{"formula": "SnNi2Sc2Te", "sg": "R3m, no. 160", "case": "(11-20) slab, 8.6 Å thick layer", "xc": "PBEsol", "mean NN distance [Å]": 2.523, "geometric slab thickness excluding atomic radii [Å]": 6.785, "minimum interatomic distance [Å]": 2.429}
{"formula": "MoNb", "sg": "Cmmm, no. 65", "case": "(010) slab, 18.4 Å thick layer", "xc": "PBE", "mean NN distance [Å]": 2.757, "geometric slab thickness excluding atomic radii [Å]": 16.10, "minimum interatomic distance [Å]": 2.684}
{"formula": "WNb2TaO8", "sg": "Cmm2, no. 35", "case": "(010) slab, 10.5 Å thick layer", "xc": "PBEsol", "mean NN distance [Å]": 1.954, "geometric slab thickness excluding atomic radii [Å]": 9.709, "minimum interatomic distance [Å]": 1.860}
{"formula": "CdZn2S2Se", "sg": "I-4m2", "case": "(100) surface, 9.9 Å film", "xc": "r2SCAN", "mean NN distance [Å]": 2.365, "geometric slab thickness excluding atomic radii [Å]": 8.359, "minimum interatomic distance [Å]": 2.275}
{"formula": "Nb2CO", "sg": "P-6m2, no. 187", "case": "(11-20) slab, 4.5 Å thick layer", "xc": "PBE", "mean NN distance [Å]": 2.131, "geometric slab thickness excluding atomic radii [Å]": 2.796, "minimum interatomic distance [Å]": 2.074}
{"formula": "CaSO4", "sg": "F-43m, no. 216", "case": "(110) slab, 6.0 Å thick layer", "xc": "PBEsol", "mean NN distance [Å]": 1.605, "geometric slab thickness excluding atomic radii [Å]": 2.867, "minimum interatomic distance [Å]": 1.486}
{"formula": "MgGeN2", "sg": "P3m1, no. 156", "case": "(11-20) slab, 9.6 Å thick layer", "xc": "PBEsol", "mean NN distance [Å]": 1.855, "geometric slab thickness excluding atomic radii [Å]": 8.546, "minimum interatomic distance [Å]": 1.728}
{"formula": "phenacite-type Ge3N4", "case": "(0001) slab, 6.1 Å thick layer", "xc": "LDA", "mean NN distance [Å]": 1.783, "geometric slab thickness excluding atomic radii [Å]": 5.250, "minimum interatomic distance [Å]": 1.737}
{"formula": "In2NAs", "sg": "P3m1, no. 156", "case": "(11-20) slab, 7.7 Å thick layer", "xc": "PBEsol", "mean NN distance [Å]": 2.236, "geometric slab thickness excluding atomic radii [Å]": 7.174, "minimum interatomic distance [Å]": 2.071}
{"formula": "NiZnTe2", "sg": "P-3m1, no. 164", "case": "(10-10) slab, 3.7 Å thick layer", "xc": "PBEsol", "mean NN distance [Å]": 2.588, "geometric slab thickness excluding atomic radii [Å]": 2.521, "minimum interatomic distance [Å]": 2.583}
{"formula": "C40 TaSi2", "case": "(0001) slab, 4.4 Å thick layer", "xc": "PBE", "mean NN distance [Å]": 2.576, "geometric slab thickness excluding atomic radii [Å]": 2.408, "minimum interatomic distance [Å]": 2.576}
{"formula": "Mg3SSeTe", "sg": "P3m1, no. 156", "case": "(11-20) slab, 6.4 Å thick layer", "xc": "PBEsol", "mean NN distance [Å]": 2.496, "geometric slab thickness excluding atomic radii [Å]": 5.015, "minimum interatomic distance [Å]": 2.365}
{"formula": "Ga3InP4", "sg": "Cm, no. 8", "case": "(010) slab, 5.9 Å thick layer", "xc": "PBEsol", "mean NN distance [Å]": 2.359, "geometric slab thickness excluding atomic radii [Å]": 4.537, "minimum interatomic distance [Å]": 2.313}
{"formula": "IrNiGeSi", "sg": "Pmm2", "case": "(110) surface, 6.8 Å film", "xc": "r2SCAN", "mean NN distance [Å]": 2.374, "geometric slab thickness excluding atomic radii [Å]": 4.729, "minimum interatomic distance [Å]": 2.275}
{"formula": "PtSrAs", "sg": "P63/mmc, no. 194", "case": "(11-20) slab, 8.6 Å thick layer", "xc": "PBE", "mean NN distance [Å]": 2.670, "geometric slab thickness excluding atomic radii [Å]": 6.851, "minimum interatomic distance [Å]": 2.404}
{"formula": "GaInSSe", "sg": "R3m, no. 160", "case": "nanosheet, number of layers: 3", "xc": "r2SCAN+D3(BJ)", "mean NN distance [Å]": 2.491, "separation of the outermost nuclei along the surface normal [Å]": 21.19, "average spacing between adjacent layers [Å]": 8.112}
{"formula": "MgC2", "sg": "I4/mmm, no. 139", "case": "(001) slab, 5.6 Å thick layer", "xc": "PBE", "mean NN distance [Å]": 1.577, "geometric slab thickness excluding atomic radii [Å]": 4.084, "minimum interatomic distance [Å]": 1.266}
{"formula": "Ti2ZrN3", "sg": "C2/m, no. 12", "case": "(100) slab, 19.6 Å thick layer", "xc": "r2SCAN", "mean NN distance [Å]": 2.110, "geometric slab thickness excluding atomic radii [Å]": 17.53, "minimum interatomic distance [Å]": 1.982}
{"formula": "VTa2", "sg": "I4/mmm, no. 139", "case": "(110) slab, 9.0 Å thick layer", "xc": "PBEsol", "mean NN distance [Å]": 2.604, "geometric slab thickness excluding atomic radii [Å]": 6.549, "minimum interatomic distance [Å]": 2.590}
{"formula": "ScLuPCl", "sg": "R3m, no. 160", "case": "(11-20) slab, 7.6 Å thick layer", "xc": "PBEsol", "mean NN distance [Å]": 2.581, "geometric slab thickness excluding atomic radii [Å]": 6.005, "minimum interatomic distance [Å]": 2.507}
{"formula": "SnCuAg2", "sg": "P21/m, no. 11", "case": "(010) slab, 9.3 Å thick layer", "xc": "PBE", "mean NN distance [Å]": 2.747, "geometric slab thickness excluding atomic radii [Å]": 7.228, "minimum interatomic distance [Å]": 2.682}
{"formula": "NbTi3", "sg": "I4/mmm, no. 139", "case": "(100) slab, 6.0 Å thick layer", "xc": "PBE", "mean NN distance [Å]": 2.727, "geometric slab thickness excluding atomic radii [Å]": 3.770, "minimum interatomic distance [Å]": 2.710}
{"formula": "monoclinic HfO2", "case": "(010) slab, 7.7 Å thick layer", "xc": "PBEsol", "mean NN distance [Å]": 2.001, "geometric slab thickness excluding atomic radii [Å]": 6.720, "minimum interatomic distance [Å]": 1.906}
{"formula": "CdHgAsI", "sg": "R3m", "case": "(11-20) surface, 6.9 Å film", "xc": "PBE", "mean NN distance [Å]": 2.619, "geometric slab thickness excluding atomic radii [Å]": 5.160, "minimum interatomic distance [Å]": 2.513}